Calculated properties

* amorphous In-Ga oxide (In:Ga = 2:1), O atom (neighbours Ga at 1.81 Å (which has 4 O), Ga at 1.91 Å (5 O), In at 2.18 Å (7 O); 3.74 Å from the defect) at an O vacancy holding one H (charge -1; as H on metal; the missing O was bonded to 1 In and 2 Ga; nearest metals In at 1.7 Å, Ga at 1.9 Å, Ga at 2.4 Å, In at 3.2 Å and Ga at 3.4 Å): LAK ΔSCF on r2SCAN geometries (remark: not checked against measurements; a learned potential made the glass; it may ionize in a larger cell; metals trap two of the electrons, and in HSE06 such forms are almost never as stable as charge +1; without the cell's charged background, about 0.2 eV higher per unit of positive charge) ΔE$_B$(O 1s) with respect to the pristine-film O average 0.02 eV
* hexagonal La$_2$O$_3$(0001) hydroxylated to 10.0 OH groups/nm², surface O atom (bonded to 2 H and 2 La; donating 2 H bonds to O; 0.2 Å above the adsorbate-free surface's top heavy atom) beside reacted SiH2I2 (split into H2ISi (on O) and I (on La)), coverage 0.83 × 10¹⁴ cm⁻²: r2SCAN ΔSCF on r2SCAN+rVV10 geometries (remark: its lab check passed, but had no case like this; one of several forms of this termination; the surface is metastable, as it has a lower form; the substrate's O line converged slowly; other products may be lower; a little less sure, as it converged slowly) O 1s binding energy shift relative to the substrate peak 4.07 eV, final-state component of the O 1s CLS (referenced to the substrate line) 1.91 eV
* amorphous multicomponent oxide with In, Ga and Zn cations in a mole ratio of 2:1:2, hydroxyl's O at interstitial H (charge +1): r2SCAN ΔSCF (remark: a learned potential made the glass; without the cell's charged background, about 0.2 eV higher per unit of positive charge; some sites aren't minima in HSE06; some sites include a lasting rearrangement of the glass) O 1s core-level binding energy shift relative to the O average in the defect-free film, averaged over the 4 sites bonded to 1 In and 1 Zn 1.26 eV, O 1s core-level binding energy shift relative to the O average in the defect-free film, averaged over the 4 sites bonded to 1 In and 2 Zn 1.86 eV
* amorphous multicomponent oxide with In, Ga and Zn cations in a mole ratio of 1:4:1, O atom (of a hydroxyl; neighbours Ga at 2.02 Å (which has 5 O), In at 2.17 Å (6 O), Zn at 2.23 Å (4 O); H at 0.969 Å; 0.97 Å from the defect) at interstitial H (charge -1; as a hydroxyl; nearest metals Ga at 2.5 Å, Zn at 2.7 Å, In at 2.7 Å, Ga at 3.0 Å and In at 3.0 Å): LAK ΔSCF on r2SCAN geometries (remark: a learned potential made the glass; it may ionize in a larger cell; metals trap two of the electrons, and in HSE06 such forms are almost never as stable as charge +1; includes a lasting rearrangement of the glass; without the cell's charged background, about 0.2 eV higher per unit of positive charge) ΔE$_B$(O 1s) with respect to the pristine-film O average 1.64 eV
* orthorhombic Hf0.5Zr0.5O2(100) on amorphous SiO2, O atom (bonded to 1 Si at 1.65 Å, 1 Zr at 2.07 Å and 1 Hf at 2.47 Å; 3.6 Å from the defect's centre; at the interface) at an O vacancy with added 2 H (charge +2; 0.7 Å into the amorphous SiO2 from the interface) in a stack: r2SCAN ΔSCF on HSE06 geometries (remark: atoms' shifts narrowly missed their lab check; one small model of the interface; the alloy is an ordered stand-in; includes a wider rearrangement of the stack) oxygen 1s binding-energy shift relative to the mean line inside defect-free orthorhombic Hf$_{0.5}$Zr$_{0.5}$O$_2$ 1.10 eV
* monoclinic HfO$_2$, oxygen monovacancy neighboring strontium on the hafnium site, charge -2, on the O site with 3 Hf at 2.04 to 2.14 Å, atom: O with 2 Hf at 1.95 to 2.04 Å and 1 Sr at 2.28 Å, 2.3 Å from the defect: HSE06 ΔSCF on r2SCAN geometries (remark: such values missed their lab check) O 1s BE shift referenced to the same crystallographic site in the pristine host -1.12 eV, O 1s core-level shift with respect to the site-averaged pristine bulk value -1.38 eV
* amorphous SiO2 on amorphous InGaZnO4 (model 2), O atom (bonded to 1 Ga at 1.93 Å, 1 Zn at 2.07 Å and 2 In at 2.14 to 2.31 Å; 3.2 Å from the defect's centre; 3.2 Å into the amorphous InGaZnO4 from the interface) at an O vacancy with added Cl (charge +1; 6.4 Å into the amorphous InGaZnO4 from the interface) in a stack: PBEsol ΔSCF on HSE06 geometries (remark: atoms' shifts narrowly missed their lab check; one small model of the interface; includes a wider rearrangement of the stack) O 1s core-level shift with respect to the mean binding energy in the interior of a-InGaZnO$_4$ without the defect 0.92 eV, O 1s core-level shift in the initial-state approximation, relative to the average for atoms inside the amorphous InGaZnO$_4$ in the absence of the defect 1.03 eV, core-hole screening part of the oxygen 1s XPS peak shift from the mean position inside the defect-free amorphous InGaZnO$_4$ layer -0.11 eV
* clean (0001) surface of cobalt, O atom (bonded to C, and to 2 Co of the surface) of intact adsorbed EtCOOH, coverage 1.19 × 10¹⁴ cm⁻²: PBEsol ΔSCF on r2SCAN+rVV10 geometries (remark: not checked against measurements) core-level O 1s binding-energy shift (relative to O bonded to C in gaseous EtCOOH, after adding the adsorbate-free surface's work function) -0.28 eV